[HSE06 hybrid DFT] MgLaNi2P2 in P-3m1, trigonal: V/N = 15.8 Å3/atom